Calculated properties

r²SCAN gives FeN3Np2 in Immm, #71 an average atomic basin volume of iron from Bader analysis of 10.7 Å^3, an average atomic basin volume of neptunium from Bader analysis of 16.8 Å^3 and an average atomic basin volume of nitrogen from Bader analysis of 11.1 Å^3.
r2SCAN+rVV10 predicts that C18H16BrS8 in P-1, #2 has an average atomic basin volume of carbon from Bader analysis of 9.8 Å^3, an average atomic basin volume of hydrogen from Bader analysis of 6.3 Å^3, an average atomic basin volume of sulfur from Bader analysis of 23.0 Å^3 and an average atomic basin volume of bromine from Bader analysis of 43.5 Å^3.
r²SCAN predicts that CN4Ti8 in R-3m, #166 has an average atomic basin volume of titanium from Bader analysis of 11.5 Å^3, an average atomic basin volume of carbon from Bader analysis of 14.1 Å^3 and an average atomic basin volume of nitrogen from Bader analysis of 11.4 Å^3.
r²SCAN predicts that AlAu3Ba4 in Pmm2, #25 has an average atomic basin volume of barium from Bader analysis of 32.2 Å^3, an average atomic basin volume of gold from Bader analysis of 39.4 Å^3 and an average atomic basin volume of aluminum from Bader analysis of 32.0 Å^3.
r²SCAN gives Ga2Ni2Zn in P-3m1, #164 an average atomic basin volume of nickel from Bader analysis of 12.9 Å^3, an average atomic basin volume of zinc from Bader analysis of 12.4 Å^3 and an average atomic basin volume of gallium from Bader analysis of 14.6 Å^3.
r²SCAN gives NbPt6Rh2 in C2/m, #12 an average atomic basin volume of niobium from Bader analysis of 11.4 Å^3, an average atomic basin volume of rhodium from Bader analysis of 14.1 Å^3 and an average atomic basin volume of platinum from Bader analysis of 16.1 Å^3.
r²SCAN gives Rb2CmF6 in P-62m, #189 an average atomic basin volume of rubidium from Bader analysis of 23.9 Å^3, a ⟨V_Bader⟩(Cm) of 14.4 Å^3 and an average atomic basin volume of fluorine from Bader analysis of 14.3 Å^3.
r2SCAN+rVV10 predicts that AuF6Ru in C2/m, #12 has an average atomic basin volume of gold from Bader analysis of 20.8 Å^3, an average atomic basin volume of ruthenium from Bader analysis of 9.5 Å^3 and an average atomic basin volume of fluorine from Bader analysis of 12.9 Å^3.
r2SCAN+rVV10 predicts that Au2CuKS2 in C2/m, #12 has an average atomic basin volume of potassium from Bader analysis of 21.8 Å^3, an average atomic basin volume of copper from Bader analysis of 15.7 Å^3, an average atomic basin volume of gold from Bader analysis of 28.2 Å^3 and an average atomic basin volume of sulfur from Bader analysis of 25.4 Å^3.
r2SCAN+U predicts that CuGd2O14Po2S2 in P-1, #2 has an average atomic basin volume of gadolinium from Bader analysis of 14.5 Å^3, an average atomic basin volume of copper from Bader analysis of 9.0 Å^3, an average atomic basin volume of polonium from Bader analysis of 18.4 Å^3, an average atomic basin volume of sulfur from Bader analysis of 3.5 Å^3 and an average atomic basin volume of oxygen from Bader analysis of 14.6 Å^3.
r2SCAN+rVV10 predicts that Ni2PtS6 in C2/m, #12 has an average atomic basin volume of nickel from Bader analysis of 9.1 Å^3, an average atomic basin volume of platinum from Bader analysis of 15.4 Å^3 and an average atomic basin volume of sulfur from Bader analysis of 21.5 Å^3.
r2SCAN+U predicts that YMnW2O8 in P-1 has an average atomic basin volume of yttrium from Bader analysis of 12.2 Å^3, an average atomic basin volume of manganese from Bader analysis of 10.4 Å^3, an average atomic basin volume of tungsten from Bader analysis of 9.5 Å^3 and an average atomic basin volume of oxygen from Bader analysis of 13.0 Å^3.
r²SCAN predicts that Cl8NSc5 in C2/m, #12 has an average atomic basin volume of scandium from Bader analysis of 10.7 Å^3, an average atomic basin volume of nitrogen from Bader analysis of 15.9 Å^3 and an average atomic basin volume of chlorine from Bader analysis of 27.5 Å^3.
r²SCAN predicts that AgMg5Pt6 in Immm, #71 has an average atomic basin volume of magnesium from Bader analysis of 5.1 Å^3, an average atomic basin volume of platinum from Bader analysis of 24.2 Å^3 and an average atomic basin volume of silver from Bader analysis of 16.2 Å^3.
r2SCAN+U predicts that Ge2NiO6Zn in P2_1/c, #14 has an average atomic basin volume of zinc from Bader analysis of 9.4 Å^3, an average atomic basin volume of nickel from Bader analysis of 8.9 Å^3, an average atomic basin volume of germanium from Bader analysis of 7.8 Å^3 and an average atomic basin volume of oxygen from Bader analysis of 13.3 Å^3.
r²SCAN predicts that V8WMo4 in Cm has an average atomic basin volume of vanadium from Bader analysis of 12.1 Å^3, an average atomic basin volume of tungsten from Bader analysis of 18.4 Å^3 and an average atomic basin volume of molybdenum from Bader analysis of 17.5 Å^3.
r2SCAN+rVV10 predicts that AgAuSe4Sn2 in Fmm2, #42 has an average atomic basin volume of silver from Bader analysis of 23.3 Å^3, an average atomic basin volume of gold from Bader analysis of 26.3 Å^3, an average atomic basin volume of tin from Bader analysis of 24.1 Å^3 and an average atomic basin volume of selenium from Bader analysis of 29.6 Å^3.
r2SCAN+rVV10 predicts that BiGaLa2 in Cmcm, #63 has an average atomic basin volume of lanthanum from Bader analysis of 26.1 Å^3, an average atomic basin volume of gallium from Bader analysis of 33.0 Å^3 and an average atomic basin volume of bismuth from Bader analysis of 46.1 Å^3.
r²SCAN gives Ag3Br2F6Sb in C2/m, #12 an average atomic basin volume of silver from Bader analysis of 22.3 Å^3, an average atomic basin volume of antimony from Bader analysis of 8.2 Å^3, an average atomic basin volume of bromine from Bader analysis of 32.2 Å^3 and an average atomic basin volume of fluorine from Bader analysis of 14.9 Å^3.
r²SCAN gives BaCs3F9Pb2 in P-3m1, #164 an average atomic basin volume of cesium from Bader analysis of 39.0 Å^3, an average atomic basin volume of barium from Bader analysis of 24.9 Å^3, an average atomic basin volume of lead from Bader analysis of 21.1 Å^3 and an average atomic basin volume of fluorine from Bader analysis of 18.8 Å^3.
r2SCAN+rVV10 gives AsLa4PtS2 in P2/m, #10 an average atomic basin volume of lanthanum from Bader analysis of 22.5 Å^3, an average atomic basin volume of platinum from Bader analysis of 34.1 Å^3, an average atomic basin volume of arsenic from Bader analysis of 33.7 Å^3 and an average atomic basin volume of sulfur from Bader analysis of 29.1 Å^3.
r2SCAN+U+rVV10 gives CuMoO6Te in P-42_1m, #113 an average atomic basin volume of copper from Bader analysis of 9.4 Å^3, an average atomic basin volume of molybdenum from Bader analysis of 10.0 Å^3, an average atomic basin volume of tellurium from Bader analysis of 15.1 Å^3 and an average atomic basin volume of oxygen from Bader analysis of 13.5 Å^3.
r²SCAN predicts that C4Mg3O12Sn in R32, #155 has an average atomic basin volume of magnesium from Bader analysis of 4.7 Å^3, an average atomic basin volume of tin from Bader analysis of 18.1 Å^3, an average atomic basin volume of carbon from Bader analysis of 2.9 Å^3 and an average atomic basin volume of oxygen from Bader analysis of 13.8 Å^3.
r²SCAN gives B4CaRu4 in P4_2/n, #86 an average atomic basin volume of calcium from Bader analysis of 12.8 Å^3, an average atomic basin volume of ruthenium from Bader analysis of 15.6 Å^3 and an average atomic basin volume of boron from Bader analysis of 8.9 Å^3.